Computed values

Compound & System & Functional & Remark & k∥-conserving fraction of electron reflection & Electron interband reflection coefficient \\
\hline
single O adsorbate per surface cell on the Si-terminated (111) surface of fluorite CoSi2 & cleaved so that the top layer lies 0.77 Å above the next layer, (Co), surface cell of 147 Å² & r2SCAN meta-GGA & not checked against measurements & 0.67 & 0.49 \\
fcc Ir(111) with 7.8 × 10¹⁴ H atoms/cm², randomly deposited and annealed & configurational average (2 samples), supercell area A = 102 Å² & r2SCAN meta-GGA & not checked against measurements & 0.51 & 0.50 \\
TiN/Ru2Al3(110) interface with a thin melt-quenched TiN layer on Os2Al3-type Ru2Al3 & 44×10¹⁸ atoms/m² layer, arithmetic mean of 2 samples, lateral supercell area 155 Å² & r2SCAN meta-GGA & not checked against measurements; a learned potential made the layer; so thin a layer can crystallize, which makes the result depend on the cell & 0.39 & 0.49 \\
bcc Mo(100) with one adsorbed H atom per cell & 159 Å² surface cell & r2SCAN meta-GGA & not checked against measurements; the bare face reconstructs in this cell & 0.79 & 0.39 \\
fcc Rh(111) surface with one O adatom per surface cell & in-plane cell area 100 Å² & r2SCAN meta-GGA & not checked against measurements & 0.66 & 0.39 \\
adatom-roughened NiAl(110) (CsCl prototype, host atoms on random lattice sites, θ = 0.25 ML) & configurational average (2 samples), supercell area A = 93 Å² & r2SCAN meta-GGA & not checked against measurements & 0.46 & 0.13 \\
fcc Cu(111) with 12.4 × 10¹⁴ O atoms/cm², randomly deposited and annealed & configurational average (2 samples), supercell area A = 89 Å² & r2SCAN meta-GGA & not checked against measurements; some of the deposited atoms didn't stay & 0.32 & 0.00 \\
Si-terminated fluorite NiSi2(111) with one adsorbed Si atom per cell & cleaved so that the top layer lies 0.78 Å above the next layer, (Ni), surface cell of 151 Å² & r2SCAN meta-GGA & not checked against measurements & 0.67 & 0.34 \\
SiC/RuAl(110) interface with a thin melt-quenched SiC layer on CsCl-type RuAl & 44×10¹⁸ atoms/m² layer, arithmetic mean of 2 samples, lateral supercell area 101 Å² & r2SCAN meta-GGA & not checked against measurements; a learned potential made the layer & 0.76 & 0.27 \\
I4/mmm Pt2Si(112) with a flat, clean surface & 137 Å² surface cell & r2SCAN meta-GGA & not checked against measurements & 1 & 0.31 \\
annealed Cl adlayer on CsCl-type RhAl(110), randomly deposited, areal density 4.0 atoms/nm² & configurational average (2 samples), supercell area A = 100 Å² & r2SCAN meta-GGA & not checked against measurements; a wider cell would probably scatter more & 0.77 & 0.17 \\
Al-terminated θ-CuAl2(110) with one adsorbed Al atom per cell & cut with its top layer 1.35 Å above the next (Al) layer, termination variant 1, 163 Å² surface cell & r2SCAN meta-GGA & not checked against measurements & 0.75 & 0.25 \\
fcc Rh(111) with a thin Ru capping layer prepared by melt-quenching & 32×10¹⁸ atoms/m² layer, arithmetic mean of 2 samples, lateral supercell area 100 Å² & r2SCAN meta-GGA & not checked against measurements; a learned potential made the layer; so thin a layer can crystallize, which makes the result depend on the cell & 1 & 0.33 \\
hcp Ru(11-20) with a flat, clean surface & in-plane cell area 80 Å² & r2SCAN meta-GGA & not checked against measurements & 1 & 0.43 \\
clean RuSi(110) surface (CsCl-type structure) & in-plane cell area 96 Å² & r2SCAN meta-GGA & not checked against measurements & 1 & 0.15 \\